DFT results

r2SCAN+rVV10 gives Th₂NaAs₃ (Immm) a hole effective mass in the heaviest direction of 0.73 m₀, a vertical energy spacing from the valence band edge to the next band below of 0.44 eV, a closest approach in energy of the next band to the lowest conduction band in the vicinity of the CBM of 1.26 eV, a minimum VB1–VB2 splitting over states near the VBM of 0.03 eV, a heavier-carrier mean m* of 0.57 m₀ and a contrast between electron and hole directions of 4.6. r²SCAN gives ScTeCl (Pmmn) a hole effective mass in the heaviest direction of 10.66 m₀, a vertical energy spacing from the valence band edge to the next band below of 1.13 eV, a closest approach in energy of the next band to the lowest conduction band in the vicinity of the CBM of 0.00 eV, a minimum VB1–VB2 splitting over states near the VBM of 1.06 eV and a r²SCAN mean in-plane hole mass of 0.24 m₀.